DFT results

With rev-vdW-DF2, we obtain for POF3(ads) → PF3(ads) + O(ads) on the Rh(211) surface (remark: not checked against measurements) a ΔE of reaction with adsorbates at infinite separation of -0.56 eV.